Simulation summary

Compound  Space group  System  Theory  Remark  Result  observed
α-cadmium(II) sulfate  -  (100) surface plane, 13.2 Å thick  DFT (PBEsol)  -  calculated band gap 2.66 eV  -
α-molybdenum diboride  -  (112̄0) surface plane, 10.6 Å thick  DFT (PBEsol)  -  work function 5.33 eV  -
NaSnN  P63mc  (11-20) surface, 5.0 Å film  r²SCAN+D3(BJ)  -  ionization potential 3.83 eV  -
Mn₃Fe₅  Im3̄m  -  DFT (PBEsol)  -  lattice constant a 5.557 Å  -
Pb2SeSO6  -  sheet  DFT (PBE)  doubtful  hole mass (harmonic mean over directions) 6.554 m_e  -
hcp copper  -  (0001) surface plane, 6.2 Å thick  r2SCAN meta-GGA  -  work function 4.82 eV  Cu (Fm-3m): work function = 4.5 eV (approximate)
Ta₂WCN₂  Amm2  (010) surface plane, 13.2 Å thick  DFT (PBEsol)  -  work function 4.27 eV  -
LaYO₃ (lanthanum yttriate)  P3m1  substitutional Ti impurity at the Y site, 16.7% Ti doping, -1.2% biaxial strain in the (0001) plane  DFT (PBE)  -  lattice constant a 3.766 Å; lattice constant c 6.127 Å; mean distance from the doped site to its 4 nearest neighbours 1.928 Å; change in volume per atom -0.021 %  -
Ti₂MnFe  P4/mmm  substitutional Ru impurity at the Fe site, (001)-oriented, in-plane biaxial strain of +1.5%, 1 of 8 sites doped  DFT (PBE)  -  lattice constant a 3.012 Å; lattice constant c 5.925 Å; mean distance from the doped site to its 8 nearest neighbours 2.625 Å; change in volume per atom 0.457 %  -
Ti₄CoAlN₂  P6̄m2  -  PET-OMat-S (machine-learned potential)  without LO-TO splitting  highest zone-center phonon frequency 573 cm⁻¹  -
LaNi₂SiGe  I4mm  (110) surface plane, 6.2 Å thick  DFT-LDA  -  work function 3.99 eV  -
SnSSe  -  neutral vacant Sn site (next to 2 S and 4 Se) in a sheet, 27-atom simulation cell  RPBE  doubtful  electron affinity 4.92 eV  -